DFT results

Formula  Symmetry  System  Method  Result
magnesium metasilicate (MgSiO$_3$)  #12  Si-site Al ($\mathrm{Al_{Si}}$), dopant: Al, 25%  rev-vdW-DF2  net spin moment of the cell 1 μB; largest spin moment on one atom 0.398 μB
TiSnS3Se  P3m1  Te substituting for Se, 1 in 4  r²SCAN+rVV10  computed gap between filled and empty levels 0.000 eV